According to r2SCAN, HfTiTa2B4 (hafnium titanium tantalum boride) in Pmm2 has a B 2p PDOS per atom integrated over occupied states of 2.6 and a centroid of the occupied B 2p PDOS (E_F = 0) of -4.03 eV.
At the r2SCAN+U level, LaMgNiFeO6 in Pc shows a Fe 3d PDOS per atom integrated over occupied states of 5.6, a centroid of the occupied Fe 3d PDOS (E_F = 0) of -6.17 eV, an O 2p PDOS per atom integrated over occupied states of 5.0 and a centroid of the occupied O 2p PDOS (E_F = 0) of -2.97 eV.
According to r2SCAN+U, NiPt2O2(AsO4) in C2/c has a Ni 3d PDOS per atom integrated over occupied states of 8.2, a centroid of the occupied Ni 3d PDOS (E_F = 0) of -3.70 eV, a Pt 5d PDOS per atom integrated over occupied states of 7.8, a centroid of the occupied Pt 5d PDOS (E_F = 0) of -3.82 eV, an As 4s PDOS per atom integrated over occupied states of 1.3 and a centroid of the occupied As 4s PDOS (E_F = 0) of -8.25 eV.
At the r2SCAN level, intermetallic CaAgAuAl2 in Imm2 shows an Ag 4d PDOS per atom integrated over occupied states of 9.8, a centroid of the occupied Ag 4d PDOS (E_F = 0) of -5.40 eV, an Au 5d PDOS per atom integrated over occupied states of 9.7, a centroid of the occupied Au 5d PDOS (E_F = 0) of -5.20 eV, an Al 3p PDOS per atom integrated over occupied states of 2.6 and a centroid of the occupied Al 3p PDOS (E_F = 0) of -2.95 eV.
At the r2SCAN level, intermetallic LaRuGa4 in Pmma shows a Ga 4s PDOS per atom integrated over occupied states of 1.1, a centroid of the occupied Ga 4s PDOS (E_F = 0) of -6.29 eV, a Ga 4p PDOS per atom integrated over occupied states of 2.0 and a centroid of the occupied Ga 4p PDOS (E_F = 0) of -3.18 eV.
According to r2SCAN, Pd4AgAu in P2/c has a Pd 4d PDOS per atom integrated over occupied states of 9.4, a centroid of the occupied Pd 4d PDOS (E_F = 0) of -2.05 eV, an Ag 4d PDOS per atom integrated over occupied states of 9.8, a centroid of the occupied Ag 4d PDOS (E_F = 0) of -4.07 eV, an Au 5d PDOS per atom integrated over occupied states of 9.7 and a centroid of the occupied Au 5d PDOS (E_F = 0) of -3.91 eV.
At the r2SCAN+rVV10 level, RbAc5Te8 (rubidium actinium telluride) in I-4 shows a Rb 4p PDOS per atom integrated over occupied states of 6.0, an occupied Rb 4p band center relative to the valence band maximum of -10.53 eV, an Ac 6d PDOS per atom integrated over occupied states of 1.9, an Ac 5f PDOS per atom integrated over occupied states of 0.4, an occupied Ac 5f band center relative to the valence band maximum of -2.51 eV and a Te 5s PDOS per atom integrated over occupied states of 1.6.
At the r2SCAN level, In(SeO3)(OH) in P-1 shows a Se 4p PDOS per atom integrated over occupied states of 2.1, an occupied Se 4p band center relative to the valence band maximum of -4.58 eV, an O 2p PDOS per atom integrated over occupied states of 4.9 and an occupied O 2p band center relative to the valence band maximum of -2.50 eV.
According to r2SCAN+rVV10, NaPbBiBr6 (sodium lead bismuth bromide) in P-31c has a Pb 6s PDOS per atom integrated over occupied states of 2.0, an occupied Pb 6s band center relative to the valence band maximum of -6.26 eV, a Pb 6p PDOS per atom integrated over occupied states of 1.4, a Bi 6s PDOS per atom integrated over occupied states of 2.0, an occupied Bi 6s band center relative to the valence band maximum of -9.45 eV and a Bi 6p PDOS per atom integrated over occupied states of 2.0.
According to r2SCAN, intermetallic BaSr2Ga2 in P4/mbm has a Ba 5p PDOS per atom integrated over occupied states of 5.9, a centroid of the occupied Ba 5p PDOS (E_F = 0) of -14.14 eV, a Ga 4s PDOS per atom integrated over occupied states of 1.5, a centroid of the occupied Ga 4s PDOS (E_F = 0) of -5.61 eV, a Ga 4p PDOS per atom integrated over occupied states of 3.0 and a centroid of the occupied Ga 4p PDOS (E_F = 0) of -1.14 eV.
According to r2SCAN+rVV10, C12H8Ag2FeN8 in C2/c has a N 2p PDOS per atom integrated over occupied states of 3.4, an occupied N 2p band center relative to the valence band maximum of -5.04 eV, a H 1s PDOS per atom integrated over occupied states of 0.6 and an occupied H 1s band center relative to the valence band maximum of -7.09 eV.
According to r2SCAN, intermetallic HfAl2 in I41/amd has a Hf 5d PDOS per atom integrated over occupied states of 3.4, a centroid of the occupied Hf 5d PDOS (E_F = 0) of -2.41 eV, an Al 3p PDOS per atom integrated over occupied states of 2.1 and a centroid of the occupied Al 3p PDOS (E_F = 0) of -3.62 eV.
At the r2SCAN+rVV10 level, C6H16GaNO in P21 shows a Ga 4p PDOS per atom integrated over occupied states of 1.1, an occupied Ga 4p band center relative to the valence band maximum of -3.07 eV, a C 2p PDOS per atom integrated over occupied states of 3.2, an occupied C 2p band center relative to the valence band maximum of -4.26 eV, an O 2p PDOS per atom integrated over occupied states of 4.8 and an occupied O 2p band center relative to the valence band maximum of -2.36 eV.
At the r2SCAN+rVV10 level, Ba3BiN2 (barium bismuth nitride) in Cmcm shows a Ba 5p PDOS per atom integrated over occupied states of 5.9, an occupied Ba 5p band center relative to the valence band maximum of -13.93 eV, a Bi 6s PDOS per atom integrated over occupied states of 1.9, an occupied Bi 6s band center relative to the valence band maximum of -10.05 eV, a Bi 6p PDOS per atom integrated over occupied states of 4.8 and an occupied Bi 6p band center relative to the valence band maximum of -1.57 eV.
At the r2SCAN+rVV10 level, CsRbCa2P2 in P4mm shows a Cs 5p PDOS per atom integrated over occupied states of 6.0, an occupied Cs 5p band center relative to the valence band maximum of -9.17 eV, a Rb 4p PDOS per atom integrated over occupied states of 6.0, an occupied Rb 4p band center relative to the valence band maximum of -11.94 eV, a P 3p PDOS per atom integrated over occupied states of 4.9 and an occupied P 3p band center relative to the valence band maximum of -0.62 eV.
At the r2SCAN level, intermetallic Sc6PdAg5 in Cmmm shows a Sc 3d PDOS per atom integrated over occupied states of 1.8, a centroid of the occupied Sc 3d PDOS (E_F = 0) of -1.84 eV, a Pd 4d PDOS per atom integrated over occupied states of 9.3, a centroid of the occupied Pd 4d PDOS (E_F = 0) of -3.54 eV, an Ag 4d PDOS per atom integrated over occupied states of 9.7 and a centroid of the occupied Ag 4d PDOS (E_F = 0) of -5.40 eV.
At the r2SCAN level, intermetallic Cr2Ni6Pd in C2/m shows a Cr 3d PDOS per atom integrated over occupied states of 5.1, a centroid of the occupied Cr 3d PDOS (E_F = 0) of -2.23 eV, a Ni 3d PDOS per atom integrated over occupied states of 8.8, a centroid of the occupied Ni 3d PDOS (E_F = 0) of -1.92 eV, a Pd 4d PDOS per atom integrated over occupied states of 9.3 and a centroid of the occupied Pd 4d PDOS (E_F = 0) of -3.82 eV.
At the r2SCAN level, intermetallic Ba5PdAg in P21/m shows a Ba 5p PDOS per atom integrated over occupied states of 6.0, a centroid of the occupied Ba 5p PDOS (E_F = 0) of -14.57 eV, a Pd 4d PDOS per atom integrated over occupied states of 9.7, a centroid of the occupied Pd 4d PDOS (E_F = 0) of -2.99 eV, an Ag 4d PDOS per atom integrated over occupied states of 9.9 and a centroid of the occupied Ag 4d PDOS (E_F = 0) of -4.79 eV.
At the r2SCAN+U+rVV10 level, CsKMoBr6 (cesium potassium molybdenum bromide) in P312 shows a Cs 5p PDOS per atom integrated over occupied states of 6.0, an occupied Cs 5p band center relative to the valence band maximum of -6.70 eV, a K 3p PDOS per atom integrated over occupied states of 6.0, an occupied K 3p band center relative to the valence band maximum of -11.92 eV, a Mo 4d PDOS per atom integrated over occupied states of 4.5 and an occupied Mo 4d band center relative to the valence band maximum of -2.82 eV.
According to r2SCAN, LaNiRu2Ga4 in R-3m has a Ru 4d PDOS per atom integrated over occupied states of 7.5, a centroid of the occupied Ru 4d PDOS (E_F = 0) of -2.06 eV, a Ga 4s PDOS per atom integrated over occupied states of 1.1, a centroid of the occupied Ga 4s PDOS (E_F = 0) of -6.91 eV, a Ga 4p PDOS per atom integrated over occupied states of 2.1 and a centroid of the occupied Ga 4p PDOS (E_F = 0) of -3.45 eV.
At the r2SCAN level, intermetallic Ti5VIr2 in P-4m2 shows a Ti 3d PDOS per atom integrated over occupied states of 2.9, a centroid of the occupied Ti 3d PDOS (E_F = 0) of -1.55 eV, a V 3d PDOS per atom integrated over occupied states of 3.9, a centroid of the occupied V 3d PDOS (E_F = 0) of -1.45 eV, an Ir 5d PDOS per atom integrated over occupied states of 7.9 and a centroid of the occupied Ir 5d PDOS (E_F = 0) of -3.26 eV.
At the r2SCAN level, intermetallic Sr2Cu4Zn5 in C2/m shows a Cu 3d PDOS per atom integrated over occupied states of 9.8, a centroid of the occupied Cu 3d PDOS (E_F = 0) of -3.23 eV, a Zn 3d PDOS per atom integrated over occupied states of 10 and a centroid of the occupied Zn 3d PDOS (E_F = 0) of -7.53 eV.
At the r2SCAN level, KPb2P5O15 in Pc shows a K 3p PDOS per atom integrated over occupied states of 6.0, an occupied K 3p band center relative to the valence band maximum of -10.98 eV, a Pb 6s PDOS per atom integrated over occupied states of 1.9, an occupied Pb 6s band center relative to the valence band maximum of -4.73 eV, a Pb 6p PDOS per atom integrated over occupied states of 0.8 and an occupied Pb 6p band center relative to the valence band maximum of -3.75 eV.
According to r2SCAN, intermetallic Ca2Ag3AlSn4 in P-4m2 has a Sn 5p PDOS per atom integrated over occupied states of 3.3 and a centroid of the occupied Sn 5p PDOS (E_F = 0) of -2.93 eV.